DFT results

Compound; Space group; System; Theory; Remark; Result; measured
diamond cubic Si; Fd-3m; Ni on Si's site, in its lowest form at each charge; DFT (r2SCAN); "the spin is unsure; one charge would lose its carrier to a band"; "(−1/−2) charge transition level above the VBM 0.88 eV; rate of change with pressure of ET − EV for the (-1/-2) level 6 meV/GPa; d[EC − ε(-1/-2)]/dP -24 meV/GPa"; Si (Fd-3m): defect level above the valence band = 0.7 eV (for Ni, double acceptor, second ionization level)
excess Ru atom dissolved in OSG (SiCOH) with 1 methyl : 3 Si; -; charge state q = 0, lowest-energy site per supercell, averaged over supercells; PBEsol on r²SCAN geometries; "not checked against measurements; the glass is a bond-switching model; this method may prefer other sites"; "incorporation energy with respect to bulk Ru 4.60 eV; solution energy relative to a free Ru atom -3.17 eV"; -
compacted SiO₂ glass; -; one NH3 molecule, most favorable site in one cell, center to nearest glass atom 2.12 Å before insertion, shortest contact after insertion 1.92 Å for N–Si, no thermal motion; r²SCAN+rVV10; the glass is a bond-switching model; "maximum guest harmonic frequency in the frozen-host approximation 3510 cm⁻¹; 2nd largest harmonic wavenumber of the guest species with the host immobilized 3500 cm⁻¹; 3rd highest harmonic frequency of the guest (host atoms fixed) 3420 cm⁻¹; 4th highest guest harmonic frequency in the frozen-host approximation 1640 cm⁻¹; 5th highest guest harmonic frequency in the frozen-host approximation 1600 cm⁻¹; 6th highest guest harmonic frequency in the frozen-host approximation 1390 cm⁻¹"; -
tungsten substituted for indium near the interface of amorphous Al₂O₃ with the (001) face of bixbyite In₂O₃; -; 3.7 Å away from interface 1, within the bixbyite In₂O₃; DFT (r2SCAN); "one site in one model; shallow levels aren't counted"; equilibrium charge state at any Fermi energy within the band gap of bixbyite-phase In₂O₃ 3 e; -
interstitial of Ga within the atomic layer of free-standing single-layer GaTe; -; -; r²SCAN+rVV10; "the same atoms are lower as another defect; not checked against measurements"; "E_f(q = 0), referenced to bulk Ga 2.09 eV; neutral-state formation energy at the Ga-rich chemical potential limit 2.09 eV; neutral-state formation energy at the Te-rich chemical potential limit 2.81 eV"; -
monoclinic hafnium zirconate (HfZrO₄); Pc; Ta replacing Hf, +1 charge state, polar o-phase, Hf and Zr ordered on alternate (001) planes; DFT (r2SCAN); -; "net Bader charge of one oxygen atom located 1.9 Å from the centre of the defect -1.26 e; 3-atom average of the O net atomic charge (Bader) at 2.0 Å from the defect center -1.30 e; net Bader charge of one oxygen atom located 2.1 Å from the centre of the defect -1.30 e; 2-atom average of the O net atomic charge (Bader) at 2.2 Å from the defect center -1.32 e; net Bader charge of one oxygen atom located 3.3 Å from the centre of the defect -1.32 e; 2-atom average of the Zr net atomic charge (Bader) at 3.4 Å from the defect center 2.67 e"; -
wurtzite gallium mononitride; P6₃mc; Ir at an interstitial site, μ_tot(q = +1) = 0 μB, μ_tot(q = 0) = 1 μB; DFT (r2SCAN); "a lower electronic state was found; such values missed their lab check"; "ΔE_rel at q = +1, initial geometry q = 0 1.15 eV; SHR in charge state +1, from the geometry of charge state 0 60; effective phonon energy ħΩ in charge state +1, along the +1/0 configuration coordinate 17 meV; ΔE_rel at q = 0, initial geometry q = +1 0.85 eV; SHR in charge state 0, from the geometry of charge state +1 42; effective phonon energy ħΩ in charge state 0, along the +1/0 configuration coordinate 17 meV"; -
rutile TiO2 with 1 Be for Ti and 1 O vacancy in 8 formula units; -; lowest arrangement found, stress-free, space group P1; HSE06 on r²SCAN+rVV10 geometries; not checked against measurements; calculated E_gap 3.96 eV; -
amorphous phase of InGaZnO₄ (270 K/ps quench); -; "O atom (bonded to 2 Ga and 1 Zn; 3.01 Å from the defect) at an O vacancy holding one H (charge -1; as H on metal; the missing O was bonded to 2 In and 1 Ga; nearest metals Zn at 1.7 Å, In at 2.0 Å, In at 2.5 Å, Zn at 3.0 Å and Ga at 3.5 Å)"; LAK on r²SCAN geometries; "such values missed their lab check; a learned potential made the glass; it may ionize in a larger cell; metals trap two of the electrons, and in HSE06 such forms are almost never as stable as charge +1; the sign means little, as η is near 1"; nuclear quadrupole coupling constant C_Q of ¹⁷O 2.94 MHz; -
amorphous oxide with a metal composition of In:Ga:Zn = 3:1:1; -; Ga atom (bonded to 4 O at 1.84 to 2.00 Å), pristine, quenched model 4; DFT (r2SCAN); "such values missed their lab check; a learned potential made the glass"; "⁷¹Ga quadrupole coupling C_Q (eQV_zz/h) 24.4 MHz; ηQ 0.19"; -
Mo(PF3)2 adsorbed on Mo(110); -; -; rev-vdW-DF2; "this method missed its lab check; some starts fell apart, so it may be short-lived"; formation energy referenced to solid Mo and gas-phase HF, PH₃ and H₂ -5.41 eV; -
zincblende AlN with 16.7% Dy cation substitution; -; no applied stress, one SQS realization with cell contents Al₄₀Dy₈N₄₈; r²SCAN+rVV10; not checked against measurements; cell parameter a 4.509 Å; -
amorphous oxide with a metal composition of In:Ga:Zn = 5:1:3; -; "O atom (bonded to 3 In and 1 Zn; 2.61 Å from the defect) at an O vacancy (charge +2; the missing O was bonded to 3 In and 1 Ga; nearest metals In at 2.3 Å, In at 2.3 Å, Ga at 2.5 Å, In at 2.6 Å and In at 3.4 Å)"; HSE06 on r²SCAN geometries; "such values missed their lab check; a learned potential made the glass"; nuclear quadrupole coupling constant C_Q of ¹⁷O 3.42 MHz; -
gaseous Ni(SiHCl2)Cp; -; -; ωB97X-D3(BJ); a ground state's spin is unsure; molecular dipole moment 1.48 D; -
S substituting for Si at the (103)[010] symmetric tilt grain boundary in C11b WSi2; -; one solute atom per 1.00 nm²; DFT (PBEsol); not checked against measurements; Rice-Wang change in cleavage work per impurity atom (negative when embrittling), impurity at its minimum-energy site on either cleaved surface -2.35 eV; -
amorphous oxide with a metal composition of In:Ga:Zn = 3:1:2; -; O atom (bonded to 2 In and 1 Zn at 1.93 to 2.13 Å), pristine, quenched model 3; LAK on r²SCAN geometries; "such values missed their lab check; a learned potential made the glass"; nuclear quadrupole coupling constant C_Q of ¹⁷O 5.02 MHz; -
cubic IrAl; Pm-3m; free-standing (110) nanofilm (thickness 1.06 nm), slab of 5 atomic layers, ordered H adlayer (7.9 atoms/nm²) on the top surface, 300 K, transport along [1-10]; DFT (r2SCAN); not checked against measurements; "ballistic electrical conductance per unit transverse length 5.71 G₀/nm; ballistic conductance per unit area 0.418 ×10¹⁵ S/m²; ballistic conductance per area normalized to the bulk value 1.37; CRTA conductivity divided by the bulk value at identical τ 1.43; ballistic conductance ratio G/G_clean (same crystallographic direction) 0.790"; -
amorphous Si₃N₄ surface with 4.3 NH₂ nm⁻² and 4.3 NH nm⁻²; -; "reaction N-H* + Hf(OtBu)4 → N-Hf(OtBu)3* + tBuOH (Hf(OtBu)4 = tetrakis(tert-butoxo)hafnium) at a full inhibitor layer of acetic acid (bound by AcOH + NH2* → C2H3O2* + NH3; 4.3 per nm²), 1.16 nm² of surface per supercell"; optB88-vdW//r²SCAN+rVV10; "not checked against measurements; its edge-sharing tetrahedra may be unusually reactive; one patch of a glass that a learned potential made; the slab has a lower form"; ΔE, separated reactants → separated products 0.98 eV; -
reaction TiCpCl3(g) + 4 Al(CH3)3(g) + 13/2 H2(g) → Al3Ti(s) + AlCl3(g) + CpH(g) + 12 CH4(g); -; -; optB88-vdW//rev-vdW-DF2; this method missed its lab check, putting depositions too far uphill; "electronic energy of reaction -7.11 eV; Gibbs free energy of reaction at 200 °C and 1 bar partial pressure of each gas -6.47 eV; Gibbs free energy of reaction at 300 °C and 1 bar partial pressure of each gas -6.55 eV; Gibbs free energy of reaction at 400 °C and 1 bar partial pressure of each gas -6.58 eV"; -
bond scission in a free Zr(OH)₂ molecule to form Zr(OH) and OH; -; -; ωB97M-V//ωB97X-D3(BJ); "not checked against measurements; a ground state's spin is unsure"; energy required to break the bond at T = 0 K 5.32 eV; -
GaF3(01-12) at its sixfold site; -; reaction GaCl* + F* + SiCl4(g) → GaCl2* + SiFCl3(g) at a top Ga atom (originally bonded to 6 F), 2.01 nm² cell; ωB97M-V//r²SCAN+rVV10; "not checked against measurements; a state may be metastable"; reaction energy of the ligand's uptake -0.33 eV; -
ZrO₂ (polar orthorhombic Pca2₁) doped with Sc on 6.25% of the cation sublattice and charge-balanced by vacancies on 1.56% of O sites; -; εxx = εyy = -3% referred to the polar phase's (111) plane, this phase's own lowest-energy orientation, one SQS realization, Zr₃₀Sc₂O₆₃; HSE06 on r²SCAN+rVV10 geometries; not checked against measurements; relative energy with respect to the ferroelectric Pca2_1 film -1.6 meV per formula unit; -
hydroxylated α-Al2O3(0001), with 15.3 bridging OH per nm², after adsorbing 1.5 HF per nm²; -; 1.37 nm² cell; r²SCAN+rVV10; a rebuilt layer, which a real surface needn't reach; "q_H from Bader charge analysis, averaged over added H with 1 O in the first coordination shell 0.58 e; d_H-O (avg.), added H bound to 1 O 0.959 Å"; -
Re₂Al (amorphous); -; formed by rapid cooling of the melt; DFT (PBEsol); "not fully relaxed; a learned potential made the glass"; "typical nearest-neighbour Al–Al separation 2.66 Å; typical Al–Re distance (closest Re to each Al) 2.57 Å; typical nearest-neighbour Re–Re separation 2.54 Å"; -
amorphous oxide with a metal composition of In:Ga:Zn = 1:3:6; -; "O atom (bonded to 1 In, 1 Ga and 1 Zn; 2.72 Å from the defect) at interstitial H (charge -1; as H on metal; nearest metals Ga at 1.7 Å, Zn at 1.8 Å, Ga at 2.2 Å, Ga at 2.6 Å and In at 3.5 Å)"; DFT (r2SCAN); "such values missed their lab check; a learned potential made the glass; usually not the lowest form at this charge; the sign means little, as η is near 1"; "nuclear quadrupole coupling constant C_Q of ¹⁷O 4.63 MHz; ηQ 0.96"; -
hydrogen-terminated Si(001)-2×1 surface, in-plane strain −3.0% (positive = tensile); -; "reaction C (second layer) + Si (top layer) → C (top layer) + Si (second layer) (direct exchange between the top two layers; the two bonded atoms swap places directly, with no adatom or vacancy to help), slab model with a 2.22 nm² lateral cell"; transition-state theory on RPBE//r²SCAN+rVV10; not checked against measurements; "log10 k (k in s⁻¹) at 400 °C -9.2; log10 k (k in s⁻¹) at 600 °C -3.9; log10 k (k in s⁻¹) at 800 °C -0.6; log10 k (k in s⁻¹) at 1000 °C 1.7"; -
cubic copper (Cu); Fm-3m; substitutional Ru-Ru pair on Cu sites, 2.42 Å pair in a 108-site cell, parent sites 2.53 Å apart, 4 host atoms common to both first shells; PBEsol on rescaled r²SCAN geometries; "the same calculation in r2SCAN missed its lab check on indium's pairs in Cu and Ag; the interaction reaches far, so further shells and periodic images may matter"; E_bind (> 0 attractive, < 0 repulsive) 0.318 eV; -
hfac* + CH₃OH* → Hhfac* + CH₃O* on Rh(211); -; Hhfac: hexafluoroacetylacetone (enol), hfac: hexafluoroacetylacetonate; rev-vdW-DF2; this method missed its lab check; barrier height from the separately adsorbed reactants 0.34 eV; -
dissociative ionization of gaseous SiF by electron impact to form Si⁺ + F + 2 e⁻; -; -; r²SCAN-D4//ωB97X-D3(BJ); not checked against measurements; thermochemical reaction threshold ΔE(0 K) 14.33 eV; -
gas-phase reaction Ti(NEt2)4 + H2 → TiH(NEt2)3 + HNEt2; -; -; ωB97M-V//PBE0-D3(BJ); not checked against measurements; "enthalpy of activation at 298 K (one step, relative to separated reactants) 117.3 kJ/mol; GTS − ΣG(separated reactants) at 298 K and 1 bar, one step 158 kJ/mol; GTS − ΣG(separated reactants) at 500 K and 1 bar, one step 186 kJ/mol; GTS − ΣG(separated reactants) at 700 K and 1 bar, one step 215 kJ/mol"; -
amorphous SiO2 with one OH group to six Si (modelled as Si36O75H6); -; one H2 molecule, at one cell's bottleneck, in a ring of 9 Si and 9 O atoms, centred 1.75 Å from the nearest atom of the undisturbed glass, closest contact H to H 2.06 Å, at the transition state; r²SCAN+rVV10; the glass is a bond-switching model; "overall charge on the molecule by Bader partitioning 0.01 e; molecular bond length d 0.740 Å; max. atomic displ. (host atoms) 0.49 Å; deformation energy of the glass 0.11 eV"; -
gas-phase ion-pair formation e⁻ + InCl(OiPr) → In(OiPr)⁺ + Cl⁻ + e⁻; -; -; r²SCAN-D4//ωB97X-D3(BJ); not checked against measurements; thermochemical reaction threshold ΔE(0 K) 6.82 eV; -